* bronze-phase TiO$_{2}$, (001) plane strained biaxially by -1.6%: PET-OMat-S (machine-learned potential) E$_{strained}$ − E$_{unstrained}$ 6.671 meV/atom, avg. in-plane stress (+ = tension) -5.436 GPa
* ZrTi2TaVN5 (Imm2), -3% uniaxial strain along [001]: SevenNet-0 (machine-learned potential) E$_{strained}$ − E$_{unstrained}$ 6.168 meV/atom, applied uniaxial stress (σ > 0 for tension) -6.608 GPa
* demicheleite-(I) (BiSI), -4.5% strain applied along the [100] axis: r2SCAN+D3(BJ) E$_{strained}$ − E$_{unstrained}$ 6.312 meV/atom, applied uniaxial stress (σ > 0 for tension) -1.421 GPa
* AlGa$_{2}$In$_{3}$P$_{6}$ (Cm, monoclinic), +2% strain applied along the [100] axis: PET-MAD-S 1.6+D3(BJ) (machine-learned potential) E$_{strained}$ − E$_{unstrained}$ 3.413 meV/atom, applied uniaxial stress (σ > 0 for tension) 2.419 GPa